Calculations on PRhF6 (R-3, #148) with DFT (PBEsol) yield a ρ of 4.081 g/cm^3, a mean nearest-neighbour (NN) spacing of 1.725 Å, a cell length a of 5.053 Å, a length of lattice vector c of 13.68 Å and an average distance from the P site to its 6 nearest neighbors of 1.632 Å.

With HSE06 hybrid DFT, we obtain for Ta3VO10 (P1, #1) a ρ of 7.699 g/cm^3, a mean nearest-neighbour (NN) spacing of 1.830 Å, a cell length a of 4.829 Å, a b of 5.482 Å, a length of lattice vector c of 6.709 Å and an average bond length from Ta to its 6 closest atoms of 1.995 Å.

With r2SCAN meta-GGA, we obtain for Al2SbBi (P-4m2, #115) a ρ of 5.185 g/cm^3, a mean nearest-neighbour (NN) spacing of 2.704 Å, a cell length a of 4.432 Å, a length of lattice vector c of 6.272 Å and an average distance from the Al site to its 4 nearest neighbors of 2.715 Å.

Calculations on HfNbMo2C4 (Cmmm, #65) with r2SCAN meta-GGA yield a ρ of 9.615 g/cm^3, a mean nearest-neighbour (NN) spacing of 2.216 Å, a cell length a of 6.309 Å, a b of 8.902 Å, a length of lattice vector c of 3.145 Å and an average distance from the Mo site to its 6 nearest neighbors of 2.227 Å.